Calculated properties

When Ir_Ti substitutional defect in amorphous TiSi (sample mean, one value per site) is calculated with RPBE on r2SCAN geometries (remark: not checked against measurements; a learned potential made the glass; some hops differ from the host atom's; sites were chosen for an easy hop of the host's atom), the vacancy binding energy, E_b, with a neighbouring Ti vacancy (positive if attractive) is -0.38 eV and the Q − Q_self for the vacancy hop, with Ti as the self-diffusing atom (barrier difference less binding) is 0.17 eV.